Crystal & Symmetry & Method & Reflectance (450 nm) [%] & Reflectance (550 nm) [%] & Reflectance (633 nm) [%] & Reflectance (650 nm) [%] \\
\hline
tetragonal IrPt2Zn5 & I4/mmm & r2SCAN & 49 & 60 & 63 & 64 \\